Calculated properties

According to GGA-PBEsol, Al substituting for Pt (Al_Pt) (next to 6 Se) in a sheet of Pt₂SSe₃ (1-in-12 replacement) has an energy of substitution of -0.4 eV.